First-principles data

According to DFT (LDA), KInTe2 in I4/mcm (remark: doubtful: it includes the strain energy of another functional's geometry) has an energy of formation of -0.7 eV/atom.
According to AM05, TiCoNiSi6 in P3m1 has an energy of formation of -0.5 eV/atom.
At the DFT-PBEsol level, Cs₆TeSF₂ in Fm3̄m shows an energy of formation of -1.7 eV/atom.
According to DFT-PBEsol, TaP₄ in P4/mmm has an energy of formation of -0.3 eV/atom.
According to DFT-PBEsol, Cs4SnGeI12 in R-3m has an energy of formation of -1.1 eV/atom.
According to DFT-r2SCAN, TaNbP₂ in Imm2 has an energy of formation of -1.1 eV/atom.
At the DFT-PBEsol level, Hf₂SiGeO₈ in Cm (remark: doubtful: it includes the strain energy of another functional's geometry) shows an energy of formation of -2.7 eV/atom.
At the DFT (LDA) level, AlB2-type ZrB2 in P6/mmm shows an energy of formation of -1.1 eV/atom. When it is measured, the formation enthalpy is -322.6 kJ/mol (single crystal, 298.15 K, recommended value).
At the PET-MAD-S 1.6 (machine-learned potential) level, matlockite-type BaFCl in P4/nmm shows an energy of formation of -3.7 eV/atom.
At the RPBE+D3 level, CuAl in P4/mmm (remark: doubtful: it includes the strain energy of another functional's geometry) shows an energy of formation of -0.2 eV/atom. Measurements on CuAl (C2/m) find a formation enthalpy of -9.5 kcal/mol (298 K).
According to SevenNet-l3i5 (machine-learned potential), Ga₃Al₃P₂As₄ in P3m1 has an energy of formation of -0.5 eV/atom.
At the optB88-vdW level, SnGe2Si11C2 in Cm (remark: doubtful: it includes the strain energy of another functional's geometry) shows an energy of formation of 0.3 eV/atom.